First-principles data

Task: estimate the harmonic transition-state theory on RPBE//rev-vdW-DF2 result for the bond scission of adsorbed CH2CCH that gives CHCCH* and H* on ruthenium (10-11).
Answer: log10 of the forward rate constant in s⁻¹ at 200 °C 10.2, log10 of the forward rate constant in s⁻¹ at 300 °C 10.8, log10 of the forward rate constant in s⁻¹ at 400 °C 11.1 and log10(k_rev/s⁻¹) at 300 °C, per site at unit coverages 6.4

Q: What does harmonic transition-state theory on optB88-vdW//rev-vdW-DF2 give for the bond scission of adsorbed BHF that gives BH* and F* on molybdenum (321) (remark: the same calculation in rev-vdW-DF2 missed its lab check on barriers)?
A: The log10 of the forward rate constant in s⁻¹ at 200 °C is 9.6, the log10 of the forward rate constant in s⁻¹ at 300 °C is 10.2, the log10 of the forward rate constant in s⁻¹ at 400 °C is 10.6 and the log10(k_rev/s⁻¹) at 300 °C, per site at unit coverages is 2.7.